Calculations on a neutral O monovacancy in cubic Ba2CrNbO6 (space group Fm-3m) (40-atom supercell) with PBEsol (remark: not the ground state) yield a M_tot per cell of 12 Bohr magnetons and a largest atomic spin magnetic moment of 2.594 Bohr magnetons.